First-principles data

1. Si0.5Ge0.5(100)-(2×1), with one H on each dimer atom versus amorphous HfO2 with 6.7 OH per nm², initial uptake of tetrakis(dimethylamido)hafnium after the inhibitor (dimethylamino)trimethylsilane (100 Pa; a layer with a one-molecule gap in each cell wherever it stays), precursor gas at 10 Pa: transition-state theory on optB88-vdW//r2SCAN+rVV10 (no better than guessing on published processes) (remark: r2SCAN+rVV10 missed its lab check on sticking probabilities; first steps on ideal surfaces, not a film's selectivity; one patch of a glass that a learned potential made; this approach missed its lab check on selectivity; uptake on H-terminated SiGe may be too low; uptake on HfO2 is rough) log10 of the uptake rate on H-terminated SiGe over that on HfO2 (150 °C) -0.7, log10 of the uptake rate on H-terminated SiGe over that on HfO2 (250 °C) -1.6